Calculated properties

Crystal & Space group & Theory & Remark & Mixing energy relative to Li7Ag2N3 and Li7Au2N3 in the R-3m structure [meV atom⁻¹] \\
\hline
AuAgLi7N3 & R3m & revPBE+D3 & doubtful: it includes the strain energy of another functional's geometry & -1.778 \\